InGa3S6 (Pnma) by r2SCAN+rVV10 -> V/N 22 A^3/atom
Al2S3 (R-3c) by r²SCAN -> V/N 17 A^3/atom
Ag2Zn (I4/mmm), without spin polarization by r2SCAN+rVV10 -> V/N 16 A^3/atom
Fe2PdSb6 (P21/c) by r²SCAN -> V/N 22 A^3/atom
Mn2NiCu5 (P4/mmm) by r²SCAN -> V/N 12 A^3/atom
Zr(CO3)2 (Amm2) by r2SCAN+rVV10 -> V/N 14 A^3/atom
ZnScNb2N5 (Pnma) by r²SCAN -> V/N 12 A^3/atom
Co2B2O3Se3 (P-1) by r2SCAN+rVV10 -> V/N 14 A^3/atom
NaAg3RuO5 (C2/m) by r²SCAN -> V/N 14 A^3/atom
V3Sb4 (C2/m) by r2SCAN+rVV10 -> V/N 22 A^3/atom
KCN (C2/m) by r²SCAN -> V/N 18 A^3/atom
Cu2NiWO5 (P-1) by r2SCAN+U -> V/N 13 A^3/atom